Calculated properties

## cubic ZrRhAs (No. 216)
DD-r2SCANH results
calculated direct band gap: 1.985 eV

## NaCaInF6 (P3)
r2SCAN meta-GGA results
calculated direct band gap: 5.541 eV